r2SCAN+rVV10 gives CsLiTeI6 [P312] a mean atoms-in-molecules (AIM) charge on Cs of 0.84 e, a mean atoms-in-molecules (AIM) charge on Li of 0.90 e, a mean atoms-in-molecules (AIM) charge on Te of 0.95 e and a mean atoms-in-molecules (AIM) charge on I of -0.45 e.

r2SCAN+rVV10 gives the francium potassium telluride FrKTe5 [Cm] a mean atoms-in-molecules (AIM) charge on Fr of 0.75 e, a mean atoms-in-molecules (AIM) charge on K of 0.83 e and a mean atoms-in-molecules (AIM) charge on Te of -0.32 e.

DFT-r2SCAN gives the barium calcium tantalum oxide Ba5Ca2Ta3O15 [I4/m] a mean atoms-in-molecules (AIM) charge on Ba of 1.60 e, a mean atoms-in-molecules (AIM) charge on Ca of 1.57 e, a mean atoms-in-molecules (AIM) charge on Ta of 2.96 e and a mean atoms-in-molecules (AIM) charge on O of -1.33 e.

DFT-r2SCAN gives LaFe12B6 [R-3m] a mean atoms-in-molecules (AIM) charge on La of 1.54 e, a mean atoms-in-molecules (AIM) charge on Fe of 0.27 e and a mean atoms-in-molecules (AIM) charge on B of -0.80 e.